First-principles data

When monoclinic MgLa2HfO6 [C2/m] is calculated with MACE-MPA-0 (machine-learned potential), the formation energy is -3.5 eV/atom.

When orthorhombic CaLaIn4 [Imm2] (under uniaxial strain of -3% in the [100] direction) is calculated with PET-MAD-S 1.6 (machine-learned potential) (remark: without LO-TO splitting), the highest zone-center phonon is 170 cm-1.